Computed values

Task: estimate the DFT-PBEsol result for a (11-20) slab of ScIn3GaN5 (space group R3m, rhombohedral) (slab thickness = 6.9 Å).
Answer: surface energy σ 1.44 J m-2

Q: What does DFT-PBEsol give for a neutral As_Ga center in InGa2AlAs4 (space group C2/m, monoclinic) (simulation box of 32 atoms)?
A: The N(E) within ~0.4 eV of E_F is 0.375 states/eV per atom.

Q: What does DFT (r2SCAN) give for an Al_In center (site 4 of 5) in In5Ga2Te5Se2 (space group Cm, monoclinic) (site fraction 1/15)?
A: The energy of substitution is 0.13 eV.

Q: What does r²SCAN+D3(BJ) give for an ultrathin sheet of Ag2RuBr6 (space group R-3, rhombohedral) (1 ML)?
A: The magnetic moment per atom is 0.22 Bohr magnetons per atom.

Q: What does hybrid DFT (HSE06) give for ScTi2Ru3 (space group P4/mmm) (remark: doubtful: it includes the strain energy of another functional's geometry)?
A: The heat of formation is -0.94 eV/atom.

Q: What does r²SCAN+D3(BJ) give for a neutral I_i center in RuI3 (ruthenium(III) iodide) (space group P63/mcm, hexagonal) (simulation box of 24 atoms)?
A: The largest displacement of a host atom is 0.722 Å.

Q: What does DFT-PBEsol give for a Cu_Zn center in CaMgYZn (space group F-43m, cubic) (site fraction 1/8)?
A: The energy of substitution is 0.61 eV.

Q: What does DFT (r2SCAN) give for a (1 1 0) slab of PtZnIn (space group F-43m, cubic) (slab thickness = 6.5 Å)?
A: The N(E) within ~0.2 eV of E_F is 0.465 states/eV per atom.